According to TPSS, cubic strontium tin oxide (+2% uniaxial strain along [111]) has a CBM effective mass of 0.19 m0.
At the DFT-PBE level, Li2Co3TaO8 [R-3m] (+2% uniaxial strain along [0001]) shows a CBM effective mass of 1.65 m0.
At the LDA+U level, Cu2CaSnSe4 [I-42m] shows a CBM effective mass of 0.12 m0.
At the GFN1-xTB (tight binding) level, SnSi5C6 [R3] (-0.8% biaxial strain in the (0001) plane) shows a CBM effective mass of 0.62 m0.
According to DFT (LDA), ScGe2SbS5 [P3m1, #156] has a CBM effective mass of 0.78 m0.
According to rev-vdW-DF2, PtHfS4 [P2/m, #10] (+1.6% uniaxial strain along [001], other dimensions held) has a CBM effective mass of 0.44 m0.
At the DFT-PBE level, GaIn2AlO6 [R3, #146] shows a CBM effective mass of 0.22 m0.
At the DFT (r2SCAN) level, cubic NaTaO3 [Pm-3m] (remark: doubtful) shows a CBM effective mass of 0.42 m0.
According to GLLB-SC, Zn5CdS3Se3 [Cm, #8] (+3% biaxial strain in the (100) plane) has a CBM effective mass of 0.16 m0.
At the DFT-PBE level, BaSr2Sn3O9 [P4/mmm] (+3% biaxial strain in the (001) plane) shows a CBM effective mass of 0.13 m0.
According to r2SCAN+rVV10, Na2KSbBr6 [P4/m, #83] has a CBM effective mass of 0.19 m0.
According to r2SCAN+D3(BJ), AlB3N4 [P-6m2, #187] (at 6 GPa) has a CBM effective mass of 0.52 m0.
At the DFT-PBEsol level, AlGaSc2O6 [P-6m2, #187] (-3% biaxial strain in the (0001) plane) shows a CBM effective mass of 0.61 m0.
According to DFT (LDA), PtMgSr3O6 [R-3c, #167] (remark: doubtful) has a CBM effective mass of 2.86 m0.
According to DFT-PBEsol, InGaAlP3 [Cm] (-0.5% uniaxial strain along [010]) (remark: doubtful) has a CBM effective mass of 0.35 m0.
At the DFT (r2SCAN) level, 1:2 ordered perovskite barium magnesium niobium oxide (at 10 GPa) shows a CBM effective mass of 0.74 m0.